First-principles data

DFT-PBEsol gives a neutral antimony vacancy in LaPt$_{5}$Sb (P-1, triclinic) (42-atom cell) a density of states N(E) averaged over approximately E$_{F}$ ± 0.4 eV of 0.603 states/eV per atom.
DFT (LDA) gives Sn substituting for Si in Co2CuSi2 (P4/mbm) (1 in 12) a density of states N(E) averaged over approximately E$_{F}$ ± 0.4 eV of 0.362 states/eV per atom.
SevenNet-l3i5 (machine-learned potential) gives KPbP (P6$_{3}$mc, hexagonal) an E$_{f}$ of -0.32 eV atom⁻¹.
DFT-HSE06 gives the (001) surface of Ti2Ga (Cmcm) (6.8 Å film) a WF of 4.34 eV.
DFT (LDA) predicts that zinc-site cadmium in a sheet of ZnMoO$_{4}$ (1 in 6) (remark: doubtful) has an ionisation energy of 7.86 eV.
DFT-PBEsol predicts that the (11-20) surface of CaIn2 (P63/mmc) (7.3 Å film) (remark: doubtful: the cells may differ in a second way, such as a distortion that only some of them made, so their differences needn't come from the stated change) has a surface energy γ of 0.82 J m⁻².
r2SCAN+D3(BJ) predicts that Sn3Ge2S5Se5 (Cm) has a cell length a of 22.40 Å, a lattice constant b of 3.654 Å, a length of lattice vector c of 8.803 Å, a crystal density of 5.007 g cm⁻³, a ⟨d$_{NN}$⟩ of 2.534 Å and a β (conventional cell) of 103.5 deg.
DFT-r2SCAN gives a neutral carbon vacancy in Zr$_{4}$GaGeC$_{2}$ (P-6m2, hexagonal) (32-atom cell) a density of states N(E) averaged over approximately E$_{F}$ ± 0.4 eV of 0.404 states/eV per atom.
vdW-DF-C09 gives the (001) facet of SrMg$_{4}$Ag$_{2}$ (P4$_{2}$/mnm, tetragonal) (11.4 Å film) (remark: doubtful: it includes the strain energy of another functional's geometry) a surface energy γ of 1.07 J m⁻².
r2SCAN+D3(BJ)+SOC gives neutral antisite hafnium on the rhodium sublattice in Hf$_{3}$Rh$_{2}$Al$_{3}$ (P-62m, hexagonal) (24-atom cell) a density of states N(E) averaged over approximately E$_{F}$ ± 0.4 eV of 0.527 states/eV per atom.
DFT-PBEsol gives the (100) facet of ScMnGe (P4/nmm, tetragonal) (9.5 Å film) a WF of 3.98 eV.
In the lab, undoped SrHfO3 (cubic perovskite, Pm-3m) shows a band gap of 6.1 eV. DFT-HSE06 gives Na substituting for Hf in tetragonal SrHfO3 (I4/mcm) (25% Na) a calculated largest E$_{g}$ near the Fermi energy of 2.840 eV, a calculated E$_{gap}$ (HOMO-LUMO) of 0.000 eV, a total magnetic moment per cell of 3 μB and a largest local spin magnetic moment μ$_{spin}$ of 0.474 μB.
r2SCAN+D3(BJ) predicts that sulfur-site phosphorus (site 2 of 5) in Nb$_{2}$W$_{2}$S$_{5}$Te$_{3}$ (Cm, monoclinic) (1 in 10) (remark: doubtful: the cells may differ in a second way, such as a distortion that only some of them made, so their differences needn't come from the stated change) has a density of states N(E) averaged over approximately E$_{F}$ ± 0.4 eV of 0.452 states/eV per atom.
DFT (LDA) gives Y$_{5}$TeSe$_{5}$ (P-1, triclinic) a density of states N(E) averaged over approximately E$_{F}$ ± 0.4 eV of 0.366 states/eV per atom.
DFT-HSE06 gives Li$_{3}$Ta$_{2}$NbCo$_{3}$Al$_{3}$ (Imm2, orthorhombic) a crystal density of 7.980 g cm⁻³, a ⟨d$_{NN}$⟩ of 2.539 Å, a cell length a of 4.159 Å, a lattice constant b of 12.48 Å, a length of lattice vector c of 5.882 Å and an average distance between Ta and its 8 nearest neighbours of 2.549 Å.
DFT-PBEsol predicts that Cu$_{2}$CdGeSe$_{2}$Te$_{2}$ (C2, monoclinic) has a calculated E$_{gap}$ (HOMO-LUMO) of 0.017 eV.